| crystal | symmetry | functional | calculated minimum vertical band gap [eV] |
|---|---|---|---|
| Zr3Ge3N8 | R3 | PBE | 1.263 |